| compound | space group | system | theory | average nearest-neighbour interatomic distance [Å] | vertical distance between the film's topmost and bottommost nuclei [Å] | smallest interatomic separation [Å] |
|---|---|---|---|---|---|---|
| (11-20)-oriented InBP₂ surface | R3m | film 9.1 angstroms in thickness | GGA-PBEsol | 2.084 | 8.311 | 1.911 |